WTe2, sheet, -3% uniaxial strain along a shortest lattice vector; PET-OMAD-S (machine-learned potential); E(ε) − E(0) 9.758 meV per atom; uniaxial membrane stress (negative in compression) -3.031 N/m